DFT results

Task: estimate the HSE result for Cs3Au2Br (space group P4/mmm).
Answer: calculated energy gap 2.0 eV

Task: estimate the HSE result for antiperovskite Mn3PtN (space group Pm-3m) (on the lattice of Mn3CuN).
Answer: calculated energy gap 0.0 eV